{"formula": "fluorinated (110) surface of rutile SnO2 bearing 9.3 F atoms per nm²", "case": "ligand transfer F* + AlCl(CH3)2 → Cl* + AlF(CH3)2, which hands Cl to a top Sn atom (originally bonded to 5 O and 1 F), 1.29 nm² cell", "xc": "rev-vdW-DF2//r2SCAN+rVV10", "remark": "not checked against measurements; its electronic state is in doubt; sensitive to the slab's thickness", "adsorption energy before reaction (negative if bound) [eV]": -1.74}
{"formula": "reaction SiHCl3* → SiHCl2* + Cl* on Co/Si-terminated CoSi(100) precovered with 8.5 Cl per nm²", "case": "1.17 nm² cell", "xc": "rev-vdW-DF2", "remark": "this method missed its lab check on clean surfaces' barriers; the saddle has no imaginary mode on a rigid slab; the layer rearranges into a higher form than its reference, and a lower one may exist; it binds differently on the clean surface", "transition-state destabilization relative to the clean surface, both energies referenced to the gas (positive = less stable) [eV]": 3.34}
{"formula": "bulk ZnO (P63mc) in which phosphorus occupies 6.25% of the zinc positions (impurity density 2.6×10²¹ cm⁻³)", "case": "periodic array of neutral dopants, at the undoped r2SCAN lattice, site symmetry m, no spin-orbit coupling", "xc": "LAK on r2SCAN geometries", "remark": "not checked against measurements", "electron–dopant scattering potential (rms matrix element × cell volume) for states 0.60 Å⁻¹ apart and 1.05 eV from the band edge [eV Å³]": 170}
{"formula": "reaction Al(CH3CH(CH2)CH3)3I* + Cu* → Al(CH3CH(CH2)CH3)2I* + Cu(CH3CH(CH2)CH3)* on Al/Cu-terminated η2-CuAl(001) (axes b < c < a)", "xc": "rev-vdW-DF2", "remark": "this method missed its lab check; DFT didn't follow the whole path", "activation barrier with respect to the separately adsorbed reactants [eV]": 0.43}
{"formula": "4H-SiC", "sg": "#186", "case": "aluminum–carbon defect pair (Al_Si–C_i), 4H polytype, charge +1, on the Si site with 4 C at 1.89 to 1.90 Å and the C site with 4 Si at 1.89 Å", "xc": "DFT-r2SCAN", "remark": "such values missed their lab check", "C 1s binding-energy shift from the defect-free crystal in the initial-state approximation (average of 2 atoms 3.3 Å from the defect center) [eV]": 0.64, "initial-state C 1s core-level binding energy shift relative to the pristine crystal for an atom 4.0 Å from the defect center [eV]": 0.61}
{"formula": "α-Al2O3(0001) (hydroxylated, bridging OH: 15.3 nm⁻²)", "case": "band of the scissor of CH2 bonded to C and Zn (one mode per cell) at the reacting site after the step O-SiMe3* + ZnEt2 → O-ZnEt* + SiMe3Et (earlier: SiMe3(NMe2) binds at O-H and loses NMe2 as HNMe2), 1.4 nm² cell", "xc": "DFT-PBEsol", "remark": "not checked against measurements; another conformer than in r2SCAN+rVV10; the product may have lower forms; rough, from few k-points", "IIR per cell (in-plane, x + y) [km/mol]": 0.0}
{"formula": "interstitial O near the interface of HfO2/SiO2 on Si(110)", "case": "4.0 Å into the amorphous HfO2 from interface 3, the second interface of SiO2 with HfO2, bonded to 2 Hf + 1 O at charge 0, bonded to 3 Hf at charge -2, Fermi level at the VBM of Si, against O2 molecules", "xc": "DFT-HSE06", "remark": "one site in one model; the defect moves or rebonds away from this site; its depth differs with its charge; not checked against measurements", "E_form(q = -2) [eV]": -2.24}
{"formula": "Al7BN8", "sg": "Cm", "case": "Co on Al's site, an ordered alloy, on the 4b site with 4 N neighbours at a mean 1.90 Å, with the pure elements as reservoirs", "xc": "DFT-HSE06", "remark": "a hybrid suits this metal reservoir poorly; not checked against measurements", "E_f(q = -2, EF = E_VBM) [eV]": 10.39}
{"formula": "heavily doped InSb (F-43m) with 3.12% substitution of In by Si ([Si] = 4.5×10²⁰ cm⁻³)", "case": "periodic array of neutral dopants, at the undoped r2SCAN+rVV10 lattice, no spin-orbit coupling", "xc": "HSE06 on r2SCAN geometries", "remark": "not checked against measurements", "free-electron-to-donor ratio n/ND": 1, "computed EC − EV of the undoped host [eV]": 0.317}
{"formula": "complex of one oxygen vacancy and 2 hydrogen atoms near the interface of amorphous Al2O3 with the β-Ga2O3(-201) substrate", "case": "0.7 Å into the amorphous Al2O3 from interface 2", "xc": "DFT-HSE06", "remark": "one site in one model; a metastable level; the passivant doesn't stay bonded at the defect; its depth differs with its charge; this method missed its lab check", "(+4/+3) charge-state transition level above the valence-band edge of β-Ga2O3 [eV]": 3.61, "(+3/+2) charge-state transition level above the valence-band edge of β-Ga2O3 [eV]": 2.39}
{"formula": "amorphous mixed oxide of indium, gallium and zinc in the atomic proportions 3:2:1", "case": "O atom (neighbours Ga at 1.80 Å (which has 5 O), Zn at 2.03 Å (5 O), In at 2.11 Å (6 O)), defect-free, quenched sample 2, 1 eV broadening, energy scale calibrated to ZnO's measured peak", "xc": "r2SCAN with a full core hole", "remark": "such values missed their lab check; a learned potential made the glass", "O K-edge absorption onset at a cross section of 0.25 Mb [eV]": 531.94, "normalized first moment of the O K-edge XAS spectrum over 528–548 eV [eV]": 538.75, "oxygen K-edge absorption peak energy (1st of 3 peaks) [eV]": 534.2, "energy of the 2nd of 3 peaks in the O K-edge XANES [eV]": 540.4, "energy of the 3rd of 3 peaks in the O K-edge XAS spectrum [eV]": 543.3}
{"formula": "a single P adatom on monolayer MoSe2", "xc": "transition-state theory on HSE06//r2SCAN+rVV10 with r2SCAN+rVV10's prefactor", "remark": "the same calculation in r2SCAN+rVV10 missed its lab check on barriers", "hopping rate per path in the easiest direction at 25 °C [s⁻¹]": 13000, "hopping rate per path in the easiest direction at 100 °C [s⁻¹]": 520000, "hopping rate per path in the easiest direction at 250 °C [s⁻¹]": 3.5e+07, "hopping rate per path in the easiest direction at 400 °C [s⁻¹]": 3.6e+08}